First-principles data

harmonic transition-state theory on RPBE//rev-vdW-DF2 gives the reaction SiH(CH3)3* → Si(CH3)3* + H* on Ru(0001) precovered with 9.8 O per nm² (1.02 nm² cell) (remark: any barrier to entering the layer is left out; may be too fast, as any rise to the separated fragments isn't counted) a log10 of the reactive uptake coefficient at 300 °C, excluding site blocking by the layer of -6.7.
harmonic transition-state theory on r²SCAN+rVV10//rev-vdW-DF2 predicts that O2_ads → 2 O_ads on Rh(111) (PF3 precoverage = 3.0 nm⁻²) (1.01 nm² surface supercell) (remark: the same calculation in rev-vdW-DF2 missed its lab check on clean surfaces' barriers; any barrier to entering the layer is left out; the slab's lower magnetic state isn't used) has a log10 of the reactive uptake coefficient at 300 °C, excluding site blocking by the layer of 0.0.
harmonic transition-state theory on RPBE//rev-vdW-DF2 predicts that the reaction Ni(tmeda)Cl2* → NiCl2* + tmeda* on Ni/Si-terminated NiSi(111) precovered with 2.6 H per nm² (1.54 nm² cell, tmeda: tetramethylethylenediamine) (remark: the path may rise further; any barrier to entering the layer is left out; only an estimate, as no saddle converged; may be too fast, as any rise to the separated fragments isn't counted; may be bound too weakly, as this method favours another spin) has a log10 of the reactive uptake coefficient at 300 °C, excluding site blocking by the layer of -6.3.
harmonic transition-state theory on rev-vdW-DF2 predicts that the decomposition of surface-bound N2H4 to surface-bound NH2NH and H on Mo(110) with 1.7 coadsorbed C6H6 per nm² (1.75 nm² surface supercell) (remark: this method missed its lab check on clean surfaces' barriers; any barrier to entering the layer is left out) has a log10 of the reactive uptake coefficient at 300 °C, excluding site blocking by the layer of 0.0.
harmonic transition-state theory on rev-vdW-DF2 gives the reaction SiH2Cl2* → SiH2Cl* + Cl* on Co/Si-terminated CoSi(100) precovered with 3.2 Me-amd per nm² (1.56 nm² cell, Me-amd: N,N'-dimethylacetamidinate) (remark: this method missed its lab check on clean surfaces' barriers; the layer has a lower arrangement that the search missed; any barrier to entering the layer is left out) a log10 of the reactive uptake coefficient at 300 °C, excluding site blocking by the layer of -4.9.
harmonic transition-state theory on rev-vdW-DF2 predicts that the reaction Ir(MeCp)(chd)* → Ir(chd)* + (MeCp)* on Ir(111) precovered with 5.6 CO per nm² (1.61 nm² cell, chd: 1,3-cyclohexadiene) (remark: this method missed its lab check on clean surfaces' barriers; any barrier to entering the layer is left out; DFT didn't follow the whole path) has a log10 of the reactive uptake coefficient at 300 °C, excluding site blocking by the layer of -4.2.
harmonic transition-state theory on rev-vdW-DF2 predicts that SiH2I2* → SiHI2* + H* on tetragonal MoSi2(112), Si-terminated, 9.7 CO nm⁻² precoverage (1.24 nm² surface supercell) (remark: this method missed its lab check on clean surfaces' barriers; the layer has a lower arrangement that the search missed; the surface itself rearranges; counts from the reactant's rearranged layer; the top may be too high, as its layer is in a higher form than the reactant's; may include a further rebuilding of the surface) has a log10 of the reactive uptake coefficient at 300 °C, excluding site blocking by the layer of -30.9.
harmonic transition-state theory on RPBE//rev-vdW-DF2 gives MoOCl4(ads) → MoOCl3(ads) + Cl(ads) on Mo3Si(110) (Si termination, H precoverage 14.8 nm⁻²) (1.35 nm² surface supercell) (remark: the saddle has no imaginary mode on a rigid slab; the layer rearranges into a higher form than its reference, and a lower one may exist; any barrier to entering the layer is left out; may be too fast, as any rise to the separated fragments isn't counted) a log10 of the reactive uptake coefficient at 300 °C, excluding site blocking by the layer of 0.0.